DFT results

An In atom (bonded to 6 O; 3.07 Å from the defect) at interstitial H (charge -1; as a hydroxyl; nearest metals Zn at 2.2 Å, In at 2.6 Å, Zn at 2.9 Å, In at 3.1 Å and In at 3.1 Å) in amorphous indium-zinc oxide (2:1 In:Zn) was studied in r2SCAN meta-GGA (remark: not checked against measurements; a learned potential made the glass; the structure isn't a minimum in HSE06; it may ionize in a larger cell; metals trap two of the electrons, and in HSE06 such forms are almost never as stable as charge +1; includes a lasting rearrangement of the glass; without the cell's charged background, about 0.2 eV higher per unit of positive charge; with the core hole its sign may differ), where its initial-state contribution to the In 1s binding energy shift from the average over In atoms in the defect-free film equals 0.18 eV and its In 1s binding energy shift in the initial-state approximation, relative to the same atom without the defect equals 0.12 eV.